formula & case & method & remark & result \\
\hline
amorphous InGaZnO4 & O atom (neighbours Ga at 1.80 Å (which has 4 O), Zn at 1.93 Å (4 O), In at 2.15 Å (4 O); 3.04 Å from the defect) at an O vacancy (charge +1; the missing O was bonded to 2 In, 1 Ga and 1 Zn; nearest metals In at 2.0 Å, Zn at 2.2 Å, Ga at 2.3 Å, In at 2.8 Å and Zn at 3.2 Å) & r2SCAN meta-GGA & a learned potential made the glass; it may ionize in a larger cell; this form is never the stable one in HSE06 & atomic s spin population ρ$_{s}$ in the PAW sphere 0.008 electrons; p-electron spin moment of the atom within its PAW sphere 0.050 electrons \\
α-cristobalite SiO$_{2}$(101) with 4.9 Q³ silanols/nm² & Hf atom (in Cl2HHfSe; bonded to 2 Cl and Se, and to 2 O of the surface) of the adsorbed product of the step O-HfCl3* + H2Se → O-HfCl2(SeH)* + HCl (earlier: HfCl4 binds at O-H and loses Cl as HCl), coverage = 0.61/nm2 & PBEsol ΔSCF on r2SCAN+rVV10 geometries & not checked against measurements; the product may have lower forms; less sure for a transition metal in a compound & Hf 4f7/2 BE shift from Hf with 4 bonded Cl neighbors in HfCl$_{4}$ vapor -1.34 eV \\